Calculations on InGaSb [P6₃/mmc] with WC yield an electronic density of states near the Fermi level (within about 0.4 eV) of 0.392 states/eV per atom.

With r2SCAN, we obtain for Cd₂PbSiPAs₃ [P1] (remark: doubtful: the gap is so narrow that the bands may be inverted) a conduction-band effective mass of 0.03 m_0.